DFT results

first transition state in the aqueous cleavage of the Zr-N bond of Zr(OH)3-NH2 (a cluster model of the oxidised surface of a nitride of Zr) by H3PO4, 3 further explicit waters, etchant at 1 mol/L, a path on which the metal first binds the new group; at this point: Zr-O forms by ωB97M-V/SMD//B3LYP-D4 → Zr-N Wiberg bond order (bond to the leaving group) 0.35, intrinsic atomic orbital charge on the central Zr 1.77 e, intrinsic atomic orbital charge on the leaving N -0.79 e, Zr-O Wiberg bond order (forming bond) 0.10